Q: What does r2SCAN+U shifted to the HSE06 gap give for RhFeF$_6$ in R-3?
A: The ordinary index n$_o$ at 589 nm (E ⊥ c) is 1.83 and the c-axis refractive index at 589 nm is 1.89.

Task: estimate the r2SCAN shifted to the HSE06 gap result for TiZn$_2$O$_4$ in C2/m.
Answer: refractive index at 589 nm for light polarized along a 2.13, b-axis refractive index at 589 nm 2.21 and RI (λ = 589 nm, ⊥ ab plane) 2.22
As measured, TiZn2O4 (Fd-3m) has a refractive index of 2.17 (at 589 nm).

Task: estimate the r2SCAN+U+rVV10 shifted to the HSE06 gap result for FeCs$_3$Cl$_5$ in I4/mcm.
Answer: ordinary index n$_o$ at 589 nm (E ⊥ c) 1.69 and c-axis refractive index at 589 nm 1.68

Task: estimate the r2SCAN shifted to the HSE06 gap result for rutile ZnF2 in P42/mnm.
Answer: ordinary index n$_o$ at 589 nm (E ⊥ c) 1.50 and c-axis refractive index at 589 nm 1.52
When it is measured, the refractive index is 1.495 (at 589 nm, in the basal plane) and the refractive index is 1.529 (rutile, at 589 nm, along c).

Task: estimate the r2SCAN+rVV10 shifted to the HSE06 gap result for Sr$_2$TeSe in P4/mmm.
Answer: ordinary index n$_o$ at 589 nm (E ⊥ c) 2.40 and c-axis refractive index at 589 nm 2.39

Q: What does r2SCAN+rVV10 shifted to the HSE06 gap give for MgGdRbTe$_3$ in Cmcm?
A: The refractive index at 589 nm for light polarized along a is 2.77, the b-axis refractive index at 589 nm is 2.53 and the c-axis refractive index at 589 nm is 2.69.

Q: What does r2SCAN shifted to the HSE06 gap give for NbBa$_3$O$_6$ in P1?
A: The 589 nm refractive index for polarization 57° off the c-axis is 2.03, the 589 nm refractive index for polarization 34° off the c-axis is 2.04 and the refractive index n at 26° from [010] (λ = 589 nm) is 2.43.

Q: What does r2SCAN shifted to the HSE06 gap give for HfCdTeO$_6$ in P-31c?
A: The ordinary index n$_o$ at 589 nm (E ⊥ c) is 2.01 and the c-axis refractive index at 589 nm is 1.90.

Q: What does r2SCAN+U shifted to the HSE06 gap give for Ba$_2$NiB$_2$O$_6$ in C2/m?
A: The refractive index at 589 nm nearly normal to the ab plane is 1.78, the principal refractive index at 589 nm (9° from a) is 1.87 and the refractive index n at 8° from [010] (λ = 589 nm) is 1.88.

Q: What does r2SCAN+rVV10 shifted to the HSE06 gap give for C$_{16}$H$_{20}$Mo$_6$N$_6$O$_{22}$Zn in P-1?
A: The principal refractive index at 589 nm (35° from a) is 1.93, the refractive index n at 50° from [010] (λ = 589 nm) is 2.14 and the 589 nm refractive index for polarization 26° off the c-axis is 2.24.

Q: What does r2SCAN shifted to the HSE06 gap give for IrK$_2$H$_2$F$_8$ in P2$_1$/c?
A: The b-axis refractive index at 589 nm is 1.47, the 589 nm refractive index for polarization 4° off the c-axis is 1.50 and the 589 nm index of refraction with vibration direction approximately normal to (100) is 1.54.

Task: estimate the r2SCAN+U shifted to the HSE06 gap result for CaLa2VO6 in P21/c.
Answer: 589 nm refractive index for polarization 49° off the c-axis 2.09, b-axis refractive index at 589 nm 2.15 and principal refractive index at 589 nm (15° from a) 2.19